Simulation summary

transition-state theory on ωB97M-V//r2SCAN+rVV10 run on amorphous Ta2O5 with 4.7 OH per nm², carrying the product of O-H* + Ru(acac)2(CO)2 → O-Ru(acac)(CO)2* + Hacac, H2 adsorbed, cell footprint 1.27 nm² (remark: not checked against measurements; one patch of a glass that a learned potential made; the precursor's own reaction is doubtful; the reference surface relaxed to a lower form; the slab has a lower form) finished: kB T² d ln k_des/dT for molecular desorption at 250 °C = 0.01 eV, log10(k_des/s⁻¹) for molecular desorption at 150 °C = 12.2, log10(k_des/s⁻¹) for molecular desorption at 250 °C = 12.3, log10(k_des/s⁻¹) for molecular desorption at 350 °C = 12.3, log10(k_des/s⁻¹) for molecular desorption at 450 °C = 12.3
transition-state theory on r2SCAN+rVV10 run on amorphous HfO2 surface with an OH density of 6.7 nm⁻², H2O adsorbed on a full inhibitor layer of trimethoxy(phenyl)silane (bound by SiPh(OMe)3 + H* → SiC8H11O2* + CH4O; 2.5 per nm²), cell footprint 1.19 nm² (remark: this method missed its lab check on layers' densities and losses; one patch of a glass that a learned potential made) finished: kB T² d ln k_des/dT for molecular desorption at 250 °C = 0.69 eV, lg(A/s⁻¹) for desorption of the undissociated molecule, T = 250 °C = 16.5, log10(k_des/s⁻¹) for molecular desorption at 150 °C = 8.2, log10(k_des/s⁻¹) for molecular desorption at 250 °C = 9.8, log10(k_des/s⁻¹) for molecular desorption at 350 °C = 10.9, log10(k_des/s⁻¹) for molecular desorption at 450 °C = 11.6
transition-state theory on rev-vdW-DF2//r2SCAN+rVV10 run on bare W(110), (diisopropylamino)silane adsorbed on a full inhibitor layer of aniline (bound by aniline → C6H6N* + ½ H2; 2.7 per nm²), less one molecule per cell,, 1.48 nm² cell (remark: not checked against measurements; with estimated vibrations) finished: kB T² d ln k_des/dT for molecular desorption at 250 °C = 3.34 eV, log10(k_des/s⁻¹) for molecular desorption at 150 °C = -21.1, log10(k_des/s⁻¹) for molecular desorption at 250 °C = -13.5, log10(k_des/s⁻¹) for molecular desorption at 350 °C = -8.3
transition-state theory on HSE06-D3(BJ)//r2SCAN+rVV10 run on amorphous Al2O3 surface with an OH density of 7.2 nm⁻², WCl5 adsorbed on a full inhibitor layer of acetylacetone (enol) (bound by Hacac + OH* → C5H7O2* + H2O; 3.6 per nm²), less one molecule per cell,, cell footprint 1.11 nm² (remark: not checked against measurements; one patch of a glass that a learned potential made; the slab has a lower form; with estimated vibrations) finished: kB T² d ln k_des/dT for molecular desorption at 400 °C = 1.31 eV, log10(k_des/s⁻¹) for molecular desorption at 250 °C = 5.1, log10(k_des/s⁻¹) for molecular desorption at 400 °C = 8.0, log10(k_des/s⁻¹) for molecular desorption at 550 °C = 9.8